{"formula": "LaCoIn5", "sg": "P4/mmm", "case": "neutral La-on-In antisite (12-fold site), 28-atom cell", "xc": "DFT-PBEsol", "density of states within about 0.4 eV of the Fermi level [states/eV per atom]": 0.605}
{"formula": "Zr2SSeTe2", "sg": "Pm", "case": "sheet, 1 layer", "xc": "HSE06+D3(BJ)", "computed band gap [eV]": 0.33}
{"formula": "Hf3TiV6Mo4", "sg": "Cm", "xc": "DFT (r2SCAN)", "mean distance from Ti to its 14 nearest neighbours [Å]": 2.884, "mean distance from Hf to its 14 nearest neighbours [Å]": 2.941}
{"formula": "1T-niobium diselenide", "sg": "P-3m1", "case": "nickel substitutional on niobium, 11.1% Ni", "xc": "GFN1-xTB (tight binding)", "remark": "doubtful: it relaxed to a cell whose proportions differ from the given one's by over 8%", "density of states within about 0.4 eV of the Fermi level [states/eV per atom]": 0.946}
{"formula": "MgYPd", "sg": "P-62m", "xc": "DFT (r2SCAN)", "density of states within about 0.2 eV of the Fermi level [states/eV per atom]": 0.757}
{"formula": "ScZr4Cu(110) surface", "sg": "P4/mmm", "case": "4.5 Å film", "xc": "DFT (r2SCAN)", "work function [eV]": 3.72}
{"formula": "CuInSn", "sg": "F-43m", "case": "(110) surface, 8.9 Å film", "xc": "GAM", "remark": "doubtful", "work function [eV]": 4.08}
{"formula": "CsRhSe2", "sg": "P-3m1", "xc": "vdW-DF2", "hole mass (harmonic mean over directions) [m_e]": 1.410, "shear modulus (Hill average) [GPa]": 23.72, "Young's modulus (Hill average) [GPa]": 60.33, "elastic constant C11 [GPa]": 80.82, "elastic constant C12 [GPa]": 27.04}
{"formula": "Na3CoO2", "sg": "P4_2/mnm", "xc": "GW (G₀W₀@r2SCAN)", "computed widest gap near the Fermi level [eV]": 1.370, "computed gap between filled and empty levels [eV]": 1.370}
{"formula": "CaZnGe", "sg": "P6_3/mmc", "case": "neutral calcium vacancy, 24-atom cell, from the pure elements", "xc": "DFT (LDA)", "remark": "doubtful: it includes the strain energy of another functional's geometry", "formation energy [eV]": 3.85}
{"formula": "ordered Mg0.5Hg0.5O", "sg": "R-3m", "xc": "hybrid DFT (HSE06)", "computed widest gap near the Fermi level [eV]": 3.581, "computed gap between filled and empty levels [eV]": 3.581}
{"formula": "SrPS4", "sg": "P-1", "xc": "hybrid DFT (HSE06)", "computed smallest direct gap [eV]": 3.555}